formula, case, method, remark, energy change on adsorption of the intact molecule (negative if bound) [eV]
α-cristobalite SiO2(101) with 4.9 single silanols per nm², "MoO2Cl2 adsorbed on a full inhibitor layer of (dimethylamino)trimethylsilane (bound by SiMe3(NMe2) + H* → SiC3H9* + C2H7N; 2.5 per nm²), 1.63 nm² cell", optB88-vdW//r2SCAN+rVV10, not checked against measurements, -0.48
a-Al2O3 with a surface OH coverage of 7.2 per nm², "Mo(CO)6 adsorbed on a full inhibitor layer of 1,2,4-triazole (bound by triazole + OH* → C2H2N3* + H2O; 2.7 per nm²), less one molecule per cell,, A = 1.11 nm² per cell", rev-vdW-DF2//r2SCAN+rVV10, not checked against measurements; one patch of a glass that a learned potential made; the slab has a lower form, -0.47
clean Cu(111) surface, "TaCl5 adsorbed on a full inhibitor layer of butanethiol (bound by BuSH → C4H9S* + ½ H2; 6.1 per nm²), A = 1.48 nm² per cell", rev-vdW-DF2//r2SCAN+rVV10, not checked against measurements, -0.47
clean TiN(100) surface, "tetrakis(dimethylamido)molybdenum adsorbed on a full inhibitor layer of bis(dimethylamino)dimethylsilane (bound by SiMe2(NMe2)2 → SiC4H12N* + C2H6N*; 1.1 per nm²), A = 1.78 nm² per cell", r2SCAN+rVV10, not checked against measurements; its electronic state is in doubt, -0.77
clean Ru(0001) surface, "trihydrido(trimethylamine)aluminium adsorbed on a full inhibitor layer of aniline (bound by aniline → C6H6N* + ½ H2; 1.9 per nm²), less one molecule per cell,, A = 1.57 nm² per cell", r2SCAN+rVV10, not checked against measurements, -4.31
amorphous Si3N4 with 4.3 NH2 and 4.3 NH per nm², "(diisopropylamino)silane adsorbed, 1.16 nm² cell", optB88-vdW//r2SCAN+rVV10, not checked against measurements; one patch of a glass that a learned potential made; the slab has a lower form, -0.82
Cl-terminated monoclinic HfO2(-111) (2.3 terminal and 6.9 bridging Cl nm⁻²), "butanethiol adsorbed, A = 1.31 nm² per cell", rev-vdW-DF2//r2SCAN+rVV10, not checked against measurements; includes the strain of a crowded layer, -0.48
bare W(110), "tetraisopropoxohafnium adsorbed on a full inhibitor layer of (dimethylamino)trimethylsilane (bound by SiMe3(NMe2) → SiC5H14N* + ½ H2; 2.0 per nm²), 1.48 nm² cell", rev-vdW-DF2//r2SCAN+rVV10, not checked against measurements, -0.73
clean Mo(110) surface, "HfCl4 adsorbed on a full inhibitor layer of acetic acid (bound by AcOH → C2H3O* + O* + ½ H2; 3.9 per nm²), less one molecule per cell,, A = 1.54 nm² per cell", optB88-vdW//r2SCAN+rVV10, not checked against measurements, -2.31